MoBr6 [P-31m] by DFT (LDA) (remark: without LO-TO splitting) => highest zone-center phonon frequency 233 cm-1
HfPtPdZn [I-4m2] by revTPSS => density of states within about 0.2 eV of the Fermi level 0.335 states/eV per atom, mean Fermi velocity 2.683 10⁵ m/s